DFT-PBEsol run on FeMnS3 (P2_1/m), (010) surface, 9.7 Å film (remark: doubtful) finished: N(E) within ~0.2 eV of E_F = 0.581 states/eV per atom, degree of spin polarisation around E_F = -36.03 %, highest spin moment of any atom = 2.079 Bohr magnetons
DFT-HSE06 run on Cu2HfS3 (P2_1/m), (100) surface, 6.0 Å film finished: calculated band-gap energy = 1.74 eV
DFT-HSE06 run on CoFe2MnNi2 (P4mm), (110) surface, 5.2 Å film (remark: doubtful: it includes the strain energy of another functional's geometry) finished: surface energy = 1.20 J/m2
PBEsol+DMFT run on CrNiP (Pnma) (remark: not the ground state) finished: maximum long-time d-shell magnetic moment in the paramagnetic phase = 1.526 Bohr magnetons, maximum instantaneous local moment of a d shell = 2.462 Bohr magnetons, effective mass enhancement = 2.817